Simulation summary

| Formula | Case | Theory | Remark | C_Q (e²qQ/h) of ¹¹⁵In [MHz] | Quadrupolar asymmetry parameter η_Q |
|---|---|---|---|---|---|
| non-crystalline In-Zn oxide of metal composition In:Zn = 1:3 | In atom (neighbours O at 2.07, 2.22, 2.27, 2.27 and 2.37 Å; H at 1.73 Å; nearest metal Zn at 2.90 Å; 1.73 Å from the defect) at an O vacancy with one H 3.4 Å away (charge -1; as H on metal; the missing O was bonded to 3 In and 1 Zn; the metals nearest to the vacant site are In at 1.7 Å, Zn at 2.0 Å, Zn at 2.2 Å, Zn at 2.7 Å and Zn at 3.0 Å) | LAK on r²SCAN geometries | such values missed their lab check, which had only other elements; a learned potential made the glass; it may ionize in a larger cell; metals trap two of the electrons, and in HSE06 such forms are almost never as stable as charge +1 | -421 | 0.07 |